[r²SCAN] W2Al (I4/mmm): bulk modulus = 228 GPa
[r²SCAN] Zn16SnSi7O40 (No. 8): bulk modulus = 97 GPa
[r²SCAN] Hf5Zr5Ga6 (Amm2): bulk modulus = 122 GPa
[r²SCAN+rVV10] Ca2Pd2In (No. 15): bulk modulus = 66 GPa
[r²SCAN] Ta5Ru3 (No. 65): bulk modulus = 256 GPa
[r²SCAN+rVV10] Ba3Nb5O15 (P4/mbm): bulk modulus = 177 GPa
[PBEsol] BaAl3Si (No. 107): bulk modulus = 60 GPa
[r²SCAN+rVV10] Y4TeS2 (R-3m): bulk modulus = 74 GPa
[r²SCAN] LaRuSiN (No. 129): bulk modulus = 159 GPa
[LDA] Ca2Zn12Al5 (No. 166): bulk modulus = 84 GPa
[PBEsol] MgNiIn (No. 70): bulk modulus = 88 GPa
[r²SCAN] TiNb2Mo (No. 216): bulk modulus = 178 GPa